First-principles data

According to r2SCAN meta-GGA, CaMg2Al9 (R-3m) has a C_abs/V of a small sphere in water (400–700 nm) of 7.1 μm²/μm³ and a C_abs/V of a small sphere in water (700–1350 nm) of 2.0 μm²/μm³.
According to r2SCAN meta-GGA, rhombohedral CrMoV₂ (R3̄m, #166) has a C_abs/V of a small sphere in water (400–700 nm) of 8.6 μm²/μm³ and a C_abs/V of a small sphere in water (700–1350 nm) of 3.9 μm²/μm³.